[PBEsol ΔSCF on r2SCAN+rVV10 geometries] clean Al(111), Hf atom (bonded to 4 N, and to 2 Al of the surface) of intact adsorbed Hf(NEtMe)4, coverage 0.69 per nm² (remark: its lab check passed, but had no case like this; its calibration, in a metal, may not carry over; less sure for a transition metal in a compound): Hf 4f7/2 BE (vs. EF, one-point calibration to experiment) = 15.67 eV
[PBEsol ΔSCF on r2SCAN+rVV10 geometries] bare, unpassivated (001) surface of the monoclinic polymorph of HfO2, surface Hf atom (bonded to H and 6 O; 1.1 Å below the adsorbate-free surface's top heavy atom) beside reacted trisilylamine (split into H8NSi3 (on Hf and O) and H (on Hf)), coverage 0.95 per nm² (remark: its lab check passed, but had no case like this; the surface is metastable, as it has a lower form; its calibration, in a metal, may not carry over; other products may be lower; less sure for a transition metal in a compound): binding energy Eb of the hafnium 4f7/2 level with respect to the vacuum level of the surface without adsorbates (calibrated to one measured line) = 21.75 eV